[DFT (PBE)] tetragonal Sn2CGe (P-4m2): density of states N(E) averaged over approximately EF ± 0.2 eV = 0.170 states/eV per atom, mean Fermi velocity ⟨vF⟩ = 3.718 10⁵ m/s
[PBEsol+U] CrCl3, sheet: magnetic moment per atom = 0.75 μB/atom